{"formula": "non-crystalline In-Ga oxide of metal composition In:Ga = 3:1", "case": "nearest metal to an H on metal at interstitial H (charge -1)", "xc": "LAK on r2SCAN geometries", "remark": "such values missed their lab check, which had only other elements; a learned potential made the glass; some sites may ionize in a larger cell; some sites aren't minima in HSE06; some sites include a lasting rearrangement of the glass; most sites probably have a lower form", "unsigned ¹¹⁵In QCC (C_Q), avg. of 26 In sites [MHz]": 240, "¹¹⁵In C_Q magnitude (min. of 26 In sites) [MHz]": 87, "¹¹⁵In quadrupole coupling e²qQ/h (C_Q), largest magnitude among 26 sites occupied by In [MHz]": 526, "standard deviation (1σ) of the magnitude of the ¹¹⁵In quadrupolar coupling constant C_Q over 26 In sites [MHz]": 92, "magnitude of the ¹¹⁵In quadrupole coupling constant C_Q (e²qQ/h), mean of 10 sites bonded to 4 O and 1 H [MHz]": 298, "magnitude of the ¹¹⁵In quadrupole coupling constant C_Q (e²qQ/h), mean of 14 sites bonded to 5 O and 1 H [MHz]": 202}
{"formula": "amorphous In-Ga-Zn oxide (In:Ga:Zn = 1:2:1)", "case": "nearest metal to an H on metal at an O vacancy holding one H (charge -1; with two electrons trapped on metals)", "xc": "HSE06 on r2SCAN geometries", "remark": "such values missed their lab check, which had only other elements; a learned potential made the glass; some sites may ionize in a larger cell; most sites are probably less stable than at charge +1", "unsigned ¹¹⁵In QCC (C_Q), avg. of 4 In sites [MHz]": 333, "¹¹⁵In C_Q magnitude (min. of 4 In sites) [MHz]": 196, "¹¹⁵In quadrupole coupling e²qQ/h (C_Q), largest magnitude among 4 sites occupied by In [MHz]": 434, "standard deviation (1σ) of the magnitude of the ¹¹⁵In quadrupolar coupling constant C_Q over 4 In sites [MHz]": 100}
{"formula": "amorphous phase of In-Ga-Zn-O with 1:4:1 cation stoichiometry", "case": "metal with a share of the trapped electrons at interstitial H (charge -1; with two electrons trapped on metals)", "xc": "HSE06 on r2SCAN geometries", "remark": "such values missed their lab check, which had only other elements; a learned potential made the glass; some sites may ionize in a larger cell; some sites aren't minima in HSE06; most sites include a lasting rearrangement of the glass; most sites are probably less stable than at charge +1", "average magnitude of C_Q = e²qQ/h for ¹¹⁵In over the 8 sites with In–O coordination number 5 [MHz]": 268}
{"formula": "amorphous In-Ga oxide (In:Ga = 2:1)", "case": "metal atom (of those within 4 Å) whose 1s level changes most at an O vacancy (charge +2)", "xc": "HSE06 on r2SCAN geometries", "remark": "such values missed their lab check, which had only other elements; a learned potential made the glass; some sites include a lasting rearrangement of the glass", "unsigned ¹¹⁵In QCC (C_Q), avg. of 21 In sites [MHz]": 283, "¹¹⁵In C_Q magnitude (min. of 21 In sites) [MHz]": 77, "¹¹⁵In quadrupole coupling e²qQ/h (C_Q), largest magnitude among 21 sites occupied by In [MHz]": 501, "standard deviation (1σ) of the magnitude of the ¹¹⁵In quadrupolar coupling constant C_Q over 21 In sites [MHz]": 93, "average magnitude of C_Q = e²qQ/h for ¹¹⁵In over the 4 sites with In–O coordination number 4 [MHz]": 356, "average magnitude of C_Q = e²qQ/h for ¹¹⁵In over the 12 sites with In–O coordination number 5 [MHz]": 293}
{"formula": "amorphous phase of In-Ga-Zn-O with 2:1:3 cation stoichiometry", "case": "metal atom (of those within 4 Å) whose 1s level changes most at an O vacancy (charge +2)", "xc": "HSE06 on r2SCAN geometries", "remark": "such values missed their lab check, which had only other elements; a learned potential made the glass; some sites include a lasting rearrangement of the glass", "unsigned ¹¹⁵In QCC (C_Q), avg. of 13 In sites [MHz]": 331, "¹¹⁵In C_Q magnitude (min. of 13 In sites) [MHz]": 126, "¹¹⁵In quadrupole coupling e²qQ/h (C_Q), largest magnitude among 13 sites occupied by In [MHz]": 678, "standard deviation (1σ) of the magnitude of the ¹¹⁵In quadrupolar coupling constant C_Q over 13 In sites [MHz]": 147, "average magnitude of C_Q = e²qQ/h for ¹¹⁵In over the 3 sites with In–O coordination number 4 [MHz]": 358, "average magnitude of C_Q = e²qQ/h for ¹¹⁵In over the 8 sites with In–O coordination number 5 [MHz]": 303}
{"formula": "amorphous In-Ga-Zn oxide (In:Ga:Zn = 4:2:3)", "case": "metal with a share of the trapped electrons at an O vacancy (charge 0)", "xc": "HSE06 on r2SCAN geometries", "remark": "such values missed their lab check, which had only other elements; a learned potential made the glass; some sites may ionize in a larger cell; some sites include a lasting rearrangement of the glass", "unsigned ¹¹⁵In QCC (C_Q), avg. of 24 In sites [MHz]": 245, "¹¹⁵In C_Q magnitude (min. of 24 In sites) [MHz]": 87, "¹¹⁵In quadrupole coupling e²qQ/h (C_Q), largest magnitude among 24 sites occupied by In [MHz]": 478, "standard deviation (1σ) of the magnitude of the ¹¹⁵In quadrupolar coupling constant C_Q over 24 In sites [MHz]": 96, "average magnitude of C_Q = e²qQ/h for ¹¹⁵In over the 4 sites with In–O coordination number 3 [MHz]": 330, "average magnitude of C_Q = e²qQ/h for ¹¹⁵In over the 13 sites with In–O coordination number 4 [MHz]": 254}
{"formula": "non-crystalline In-Zn oxide of metal composition In:Zn = 5:1", "case": "nearest metal to an H on metal at an O vacancy holding two H (charge 0)", "xc": "HSE06 on r2SCAN geometries", "remark": "such values missed their lab check, which had only other elements; a learned potential made the glass; some sites aren't minima in HSE06; some sites include a lasting rearrangement of the glass", "unsigned ¹¹⁵In QCC (C_Q), avg. of 12 In sites [MHz]": 271, "¹¹⁵In C_Q magnitude (min. of 12 In sites) [MHz]": 146, "¹¹⁵In quadrupole coupling e²qQ/h (C_Q), largest magnitude among 12 sites occupied by In [MHz]": 421, "standard deviation (1σ) of the magnitude of the ¹¹⁵In quadrupolar coupling constant C_Q over 12 In sites [MHz]": 86, "magnitude of the ¹¹⁵In quadrupole coupling constant C_Q (e²qQ/h), mean of 6 sites bonded to 4 O and 1 H [MHz]": 280, "magnitude of the ¹¹⁵In quadrupole coupling constant C_Q (e²qQ/h), mean of 3 sites bonded to 5 O and 1 H [MHz]": 318}
{"formula": "amorphous In-Ga-Zn oxide (In:Ga:Zn = 2:1:1)", "case": "nearest metal to an H on metal at an O vacancy holding one H (charge -1; with two electrons trapped on metals)", "xc": "LAK on r2SCAN geometries", "remark": "such values missed their lab check, which had only other elements; a learned potential made the glass; most sites may ionize in a larger cell; some sites include a lasting rearrangement of the glass; most sites are probably less stable than at charge +1", "unsigned ¹¹⁵In QCC (C_Q), avg. of 10 In sites [MHz]": 288, "¹¹⁵In C_Q magnitude (min. of 10 In sites) [MHz]": 154, "¹¹⁵In quadrupole coupling e²qQ/h (C_Q), largest magnitude among 10 sites occupied by In [MHz]": 415, "standard deviation (1σ) of the magnitude of the ¹¹⁵In quadrupolar coupling constant C_Q over 10 In sites [MHz]": 101, "magnitude of the ¹¹⁵In quadrupole coupling constant C_Q (e²qQ/h), mean of 6 sites bonded to 4 O and 1 H [MHz]": 310, "magnitude of the ¹¹⁵In quadrupole coupling constant C_Q (e²qQ/h), mean of 4 sites bonded to 5 O and 1 H [MHz]": 254}
{"formula": "non-crystalline In-Zn oxide of metal composition In:Zn = 2:1", "case": "metal atom (of those within 4 Å) whose 1s level changes most at an O vacancy (charge +2)", "xc": "DFT (r2SCAN)", "remark": "such values missed their lab check, which had only other elements; a learned potential made the glass; some sites aren't minima in HSE06; some sites include a lasting rearrangement of the glass", "unsigned ¹¹⁵In QCC (C_Q), avg. of 24 In sites [MHz]": 250, "¹¹⁵In C_Q magnitude (min. of 24 In sites) [MHz]": 136, "¹¹⁵In quadrupole coupling e²qQ/h (C_Q), largest magnitude among 24 sites occupied by In [MHz]": 418, "standard deviation (1σ) of the magnitude of the ¹¹⁵In quadrupolar coupling constant C_Q over 24 In sites [MHz]": 71, "average magnitude of C_Q = e²qQ/h for ¹¹⁵In over the 5 sites with In–O coordination number 4 [MHz]": 233, "average magnitude of C_Q = e²qQ/h for ¹¹⁵In over the 16 sites with In–O coordination number 5 [MHz]": 264}
{"formula": "non-crystalline In-Zn oxide of metal composition In:Zn = 1:5", "case": "metal with a share of the trapped electrons at an O vacancy (charge 0)", "xc": "HSE06 on r2SCAN geometries", "remark": "such values missed their lab check, which had only other elements; a learned potential made the glass; some sites may ionize in a larger cell; some sites include a lasting rearrangement of the glass", "unsigned ¹¹⁵In QCC (C_Q), avg. of 11 In sites [MHz]": 220, "¹¹⁵In C_Q magnitude (min. of 11 In sites) [MHz]": 81, "¹¹⁵In quadrupole coupling e²qQ/h (C_Q), largest magnitude among 11 sites occupied by In [MHz]": 369, "standard deviation (1σ) of the magnitude of the ¹¹⁵In quadrupolar coupling constant C_Q over 11 In sites [MHz]": 107, "average magnitude of C_Q = e²qQ/h for ¹¹⁵In over the 5 sites with In–O coordination number 3 [MHz]": 305, "average magnitude of C_Q = e²qQ/h for ¹¹⁵In over the 5 sites with In–O coordination number 4 [MHz]": 153}